DFT results

rev-vdW-DF2 predicts that near-surface O out-diffusion in C54-TiSi2(111) (Si-terminated) (axes a < b < c, the most weakly bound atom of an adsorbed layer of 4.4 O atoms/nm² (3 per cell), with the others left on the surface, from its most stable site 2.15 to 4.3 Å deep to that up to 2.15 Å deep) (remark: not checked against measurements; the clean surface is partly reconstructed; not the effective barrier, as the route passes a lower minimum that would trap the atom) has an energy of the saddle point relative to the starting site (without zero-point energy) of 0.49 eV. r²SCAN+rVV10 on rescaled rev-vdW-DF2 geometries predicts that outward diffusion of C at the stepped Ru(10-15) surface (1.0 C atoms/nm², from its most stable site up to 2.15 Å deep to that on the surface) (remark: not checked against measurements; a lower route may have been missed; not the effective barrier, as the route passes a lower minimum that would trap the atom) has an energy of the saddle point relative to the starting site (without zero-point energy) of 0.08 eV. rev-vdW-DF2 gives inward diffusion of O at the Ir(111) surface (the most weakly bound atom of an adsorbed layer of 15.5 O atoms/nm² (9 per cell), with the others left on the surface, from its most stable site up to 2.15 Å deep to that 2.15 to 4.3 Å deep) (remark: not checked against measurements; metastable, as a structure with a displaced host atom lies lower; a lower route may have been missed; the saddle leads to a state with a displaced host atom; not the effective barrier, as the route passes a lower minimum that would trap the atom) an energy of the saddle point relative to the starting site (without zero-point energy) of 3.21 eV. rev-vdW-DF2 gives in-diffusion of B at N-terminated ε-TaN(10-11) (1.2 B atoms/nm², from its most stable site up to 2.15 Å deep to that 2.15 to 4.3 Å deep) (remark: not checked against measurements; metastable, as a structure with a displaced host atom lies over 1 eV lower; the saddle leads to a state with a displaced host atom; not the effective barrier, as the route passes a lower minimum that would trap the atom) an energy of the saddle point relative to the starting site (without zero-point energy) of 3.03 eV. r²SCAN+rVV10 on rescaled rev-vdW-DF2 geometries gives outward diffusion of F at the Mo/Si-terminated tetragonal MoSi2(110) surface (the most weakly bound atom of an adsorbed layer of 9.3 F atoms/nm² (5 per cell), with the others left on the surface, from its most stable site 2.15 to 4.3 Å deep to that on the surface) (remark: not checked against measurements; metastable, as a structure with a displaced host atom lies lower; a lower route may have been missed; the saddle leads to a state with another adatom moved; not the effective barrier, as the route passes a lower minimum that would trap the atom) an energy of the saddle point relative to the starting site (without zero-point energy) of 0.02 eV. RPBE on rescaled rev-vdW-DF2 geometries gives near-surface diffusion of P away from the bulk in Al/Sc-terminated Al3Sc(111) (1.1 P atoms/nm², from its most stable site 2.15 to 4.3 Å deep to that up to 2.15 Å deep) (remark: not checked against measurements; a host atom moved far off its site; metastable, as a structure with a displaced host atom lies over 1 eV lower; the saddle leads to a state with a displaced host atom; not the effective barrier, as the route passes a lower minimum that would trap the atom) an energy of the saddle point relative to the starting site (without zero-point energy) of 0.29 eV. rev-vdW-DF2 predicts that near-surface diffusion of C away from the bulk in Al/Rh-terminated RhAl(110) (1.3 C atoms/nm², from its most stable site 2.15 to 4.3 Å deep to that up to 2.15 Å deep) (remark: not checked against measurements; not the effective barrier, as the route passes a lower minimum that would trap the atom) has an energy of the saddle point relative to the starting site (without zero-point energy) of 0.80 eV. r²SCAN+rVV10 on rescaled rev-vdW-DF2 geometries predicts that near-surface diffusion of P away from the bulk in Co/Si-terminated CoSi2(110) (1.2 P atoms/nm², from its most stable site 2.15 to 4.3 Å deep to that up to 2.15 Å deep) (remark: not checked against measurements; the saddle leads to a state with a displaced host atom; not the effective barrier, as the route passes a lower minimum that would trap the atom) has an energy of the saddle point relative to the starting site (without zero-point energy) of 0.20 eV. BEEF-vdW on rescaled rev-vdW-DF2 geometries predicts that inward diffusion of F at the Ru/Si-terminated CsCl-type RuSi(110) surface (the most weakly bound atom of an adsorbed layer of 9.6 F atoms/nm² (7 per cell), with the others left on the surface, from its most stable site up to 2.15 Å deep to that 2.15 to 4.3 Å deep) (remark: not checked against measurements; a host atom moved far off its site; metastable, as a structure with a displaced host atom lies over 1 eV lower; the saddle leads to a state with a displaced host atom; not the effective barrier, as the route passes a lower minimum that would trap the atom) has an energy of the saddle point relative to the starting site (without zero-point energy) of 0.21 eV. rev-vdW-DF2 gives S in-diffusion at Al/Ru-terminated RuAl(110) (1.3 S atoms/nm², from its most stable site up to 2.15 Å deep to that 2.15 to 4.3 Å deep) (remark: not checked against measurements; metastable, as a structure with a displaced host atom lies over 1 eV lower; the saddle leads to a state with a displaced host atom; not the effective barrier, as the route passes a lower minimum that would trap the atom) an energy of the saddle point relative to the starting site (without zero-point energy) of 0.07 eV. rev-vdW-DF2 gives near-surface diffusion of P away from the bulk in Ni/Si-terminated NiSi(111) (axes b < a < c, 1.3 P atoms/nm², from its most stable site 2.15 to 4.3 Å deep to that up to 2.15 Å deep) (remark: not checked against measurements; metastable, as a structure with a displaced host atom lies over 1 eV lower; the saddle leads to a state with a displaced host atom; not the effective barrier, as the route passes a lower minimum that would trap the atom) an energy of the saddle point relative to the starting site (without zero-point energy) of 0.00 eV. RPBE on rescaled rev-vdW-DF2 geometries predicts that Cl out-diffusion at the Ti(0001) surface (1.9 Cl atoms/nm², from its most stable site 2.15 to 4.3 Å deep to that up to 2.15 Å deep) (remark: not checked against measurements; magnetic, but relaxed without spin; a whole plane shifted sideways, so it may depend on the slab's size; not the effective barrier, as the route passes a lower minimum that would trap the atom) has an energy of the saddle point relative to the starting site (without zero-point energy) of 1.69 eV.